{"compound": "Ru(0001) + 1/4 ML O (hcp hollows, 2×2)", "system": "band of the C-H stretch of CH3 bonded to N (the lower in wavenumber of 2 such; one mode per cell) at the reacting site after the step SiMe3(NMe2) → SiMe3* + NMe2*, cell area 1.0 nm²", "method": "rev-vdW-DF2", "remark": "not checked against measurements; the product may have lower forms", "infrared intensity (per cell, field normal to the surface) [km/mol]": 4.7}
{"compound": "SiO2(101) (α-cristobalite, 4.9 single silanols/nm²)", "system": "band of the rock of CH3 bonded to Si (mixed with the antisymmetric Si-C stretch of CH3 bonded to Si; the 2nd highest in wavenumber of 3 such; 2 modes per cell) at the reacting site before the step O-SiMe3* + Si2Cl6 → O-Si(SiCl3)Cl2* + SiMe3Cl (earlier: SiMe3(NMe2) binds at O-H and loses NMe2 as HNMe2; SiCl3 = trichlorosilyl), cell area 1.6 nm²", "method": "GGA-PBEsol", "remark": "not checked against measurements", "infrared intensity (per cell, field normal to the surface) [km/mol]": 0.1}
{"compound": "amorphous Si3N4 with 4.3 NH2/nm² and 4.3 NH/nm²", "system": "band of the Hf-N stretch of N bonded to two C and Hf (mixed with the torsion of CH3 bonded to N; one mode per cell) at the reacting site after the step N-H* + Hf(NMe2)4 → N-Hf(NMe2)3* + HNMe2, cell area 1.2 nm²", "method": "GGA-PBEsol", "remark": "not checked against measurements; one small patch, and a learned potential made the glass; the product may have lower forms; less sure, as it couples to atoms that were held", "infrared intensity (per cell, field normal to the surface) [km/mol]": 4.5}
{"compound": "pristine Mo(110) slab", "system": "band of the C-C stretch of CH3 bonded to C (mixed with the rock of CH3 bonded to C; symmetric N-C stretch of CH bonded to two C and N; the highest in wavenumber of 3 such; one mode per cell) at the reacting site after the step SiH3(NiPr2) → SiH3* + NiPr2*, cell area 1.1 nm²", "method": "r²SCAN+rVV10", "remark": "not checked against measurements; the product may have lower forms", "infrared intensity (per cell, field normal to the surface) [km/mol]": 0.8}
{"compound": "Si(001)-2×1 surface without adsorbates", "system": "band of the antisymmetric stretch of H bonded to Ge and Si (one mode per cell) at the reacting site after the step Ge2H6(g) → Ge2H5* + H* (at neighbouring atoms of two dimers in one row (bare Si and bare Ge)), cell area 2.4 nm²", "method": "r²SCAN+rVV10", "remark": "not checked against measurements; the product may have lower forms", "infrared intensity (per cell, field normal to the surface) [km/mol]": 200}
{"compound": "hydroxylated monoclinic HfO2(001), with 7.6 bridging OH per nm²", "system": "band of the Hf-O stretch of O bonded to two Hf (mixed with the antisymmetric Hf-O stretch of O bonded to three Hf; skeletal bend at Hf bonded to Cl and four O; one mode per cell) at the reacting site after the step O-H* + (O)2HfCl2* → (O)3HfCl* + HCl (earlier: HfCl4 binds at O-H and loses Cl as HCl, then the grafted group loses Cl as HCl to another O-H; one surface proton had also moved), 1.1 nm² cell", "method": "GGA-PBEsol", "remark": "not checked against measurements; the product may have lower forms; less sure, as it couples to atoms that were held", "infrared intensity (per cell, field normal to the surface) [km/mol]": 26}
{"compound": "zinc-blende ZnS(110) slab bearing two intact H2S, one SH and one H for every three surface Zn atoms", "system": "band of the symmetric S-H stretch of hydrogen-bonded SH2 bonded to Zn (one mode per cell) at the reacting site after the step S-H* + MoO2Cl2 → S-MoO2Cl* + HCl, cell area 1.2 nm²", "method": "GGA-PBEsol", "remark": "not checked against measurements; the product may have lower forms; rough, from few k-points", "infrared intensity (per cell, summed over both in-plane directions) [km/mol]": 2800}
{"compound": "GaN(10-10), with one NH2 on each top Ga and one H on each top N", "system": "band of the Ga-N stretch of NH2 bonded to Ga (2 modes per cell) at the reacting site after the step N-H* + HfCl4 → N-HfCl3* + HCl, 1.0 nm² cell", "method": "GGA-PBEsol", "remark": "not checked against measurements; the product may have lower forms", "infrared intensity (per cell, field normal to the surface) [km/mol]": 14}
{"compound": "hydroxylated α-Al2O3(0001) with a bridging OH density of 15.3 nm⁻²", "system": "band of the Hf-O stretch of O bonded to two Al and Hf (mixed with the Al-O stretch of O bonded to two Al and Hf; one mode per cell) at the reacting site before the step O-H* + O-HfCl3* → (O)2HfCl2* + HCl (earlier: HfCl4 binds at O-H and loses Cl as HCl), cell area 1.4 nm²", "method": "GGA-PBEsol", "remark": "not checked against measurements", "infrared intensity (per cell, field normal to the surface) [km/mol]": 87}
{"compound": "amorphous InGaZnO4 with 6.9 OH per nm²", "system": "band of the Ga-O stretch of OH bonded to Ga (the lower in wavenumber of 2 such; one mode per cell) at the reacting site before the step O-GaMe2* + H2O → O-GaMe(OH)* + CH4 (earlier: GaMe3 binds at O-H and loses Me as CH4), 1.2 nm² cell", "method": "GGA-PBEsol", "remark": "not checked against measurements; one small patch, and a learned potential made the glass; noisy force constants", "infrared intensity (per cell, field normal to the surface) [km/mol]": 11}
{"compound": "Ir(111), with a quarter layer of O in fcc hollows (2×2)", "system": "band of the bend of CH bonded to two C and Ir (mixed with the C-C stretch of CH bonded to two C and Ir; the 4th highest in wavenumber of 6 such; one mode per cell) at the reacting site after the step RuCp2 → Ru(C5H5)* + C5H5*, 1.0 nm² cell", "method": "GGA-PBEsol", "remark": "not checked against measurements; the product may have lower forms", "infrared intensity (per cell, field normal to the surface) [km/mol]": 0.4}
{"compound": "otherwise hydrogen-terminated Ge(110) surface", "system": "band of the Ge-H stretch of GeH bonded to three Ge (one mode per cell) beside the reacting site before the step SiH2Cl2(g) → SiHCl2* + H* (at two bonded surface atoms (bare Ge and bare Ge)), cell area 1.4 nm²", "method": "rev-vdW-DF2", "remark": "not checked against measurements", "infrared intensity (per cell, field normal to the surface) [km/mol]": 15}